clean, distorted cubic TaN(100) surface, surface Ta atom (bonded to 5 N, and to C of the adsorbate; 0.6 Å below the adsorbate-free surface's top heavy atom) beside intact adsorbed CF3COOH, adsorbed at an areal density of 0.65/nm² by r²SCAN on r²SCAN+rVV10 geometries (remark: the thin slab distorts; the surface is metastable, as it has a lower form) => atoms-in-molecules (AIM) charge on Ta in the ground state 1.83 e, Bader charge of Ta with the core hole (hole charge included) 1.32 e
tetragonal Nb4N3 [#139], one extra Ta atom, occupying a Nb site after displacing its Nb atom by r²SCAN => net Bader charge of tantalum 1.34 e, magnetic moment on the Ta atom 0 μ_B, relaxation volume ΔV_rel 20.2 Å³, minimum Ta-N distance 2.12 Å
tetragonal TiAlN2 [#141], Ta substitutional on Ti (Ta_Ti), atomically ordered alloy by r²SCAN => net Bader charge of tantalum 2.15 e, magnetic moment on the Ta atom 0 μ_B, relaxation volume ΔV_rel 3.1 Å³, minimum Ta-N distance 2.10 Å